First-principles data

Bi2NiPd in P-3m1
functional: PBE
electronic density of states near the Fermi level (within about 0.2 eV): 0.607 states/eV per atom
⟨vF⟩: 6.420 10⁵ m/s